With an optimally tuned hybrid (PBE-based), we obtain for trigonal Sc2O2Se in No. 164 a SR exact-exchange weight from optimal tuning of 31.9 % and a WF spread Ω for the orbital used to tune the hybrid of 2.41 Å².

Calculations on the cation-first AlGaP2/SiGe interface with SiGe under −2% strain with HSE06 with PBE spin-orbit shift and PBE potential alignment (remark: positive if it keeps its carrier in the second material) yield a VBO of 1.46 eV and a CBO of 0.0306 eV.

With VASP (RPBE), we obtain for Ir(111) covered with a layer of Rh3Ag a d-band centre (εd) of -1.64 eV, a lowest swap energy with the first subsurface layer of 0.20 eV, an ORR overpotential η_ORR of 1.27 V, an overpotential for HER of 0.29 V and a U_diss of 0.62 V.

Calculations on InSe–20% GaSe solid solution with 10^15 cm⁻³ Mg doping, grown at 325 °C (anion share 0.6) with our DFT code (r2SCAN) yield a base-10 logarithm of the hole concentration per cm³ of 14.99, a log10(compensating charge concentration [cm^-3]) of 12.9, a log10 of the solid solubility limit in atoms/cm³ of 12.84 and a supersaturation (μ − μ_sat) of 0.260 eV.

Calculations on the (10-10) facet of trigonal V6O2N in No. 162 with r²SCAN yield a workfunction of 3.8 eV.

With r²SCAN, we obtain for the (100) facet of cubic Laves phase Au2Pb a surface formation energy of 0.7 J/m^2.

Calculations on orthorhombic Y3Ni2In in No. 38 with GGA-PBE yield a formation enthalpy of -0.5 eV per atom.

With r²SCAN, we obtain for Tb3SnC in Pm-3m an atomic volume of 24 Å^3/atom.

With r2SCAN+rVV10, we obtain for GaAsO4 in P21/c a mass per unit volume of 6.13 g/cm3 and a cohesive energy of 4.62 eV per atom. Experiment gives GaAsO4 (hexagonal, P3121) a density of 4.2 g/cm³.

With GGA-PBE, we obtain for AlB2-type YSi2 a formation enthalpy of -0.5 eV per atom.

With r2SCAN+rVV10, we obtain for tetragonal LaRhAs in No. 129 a formation enthalpy of -1.1 eV per atom.

Calculations on tetragonal CaNi2B2 in No. 139 with r²SCAN yield a formation enthalpy of -0.3 eV per atom.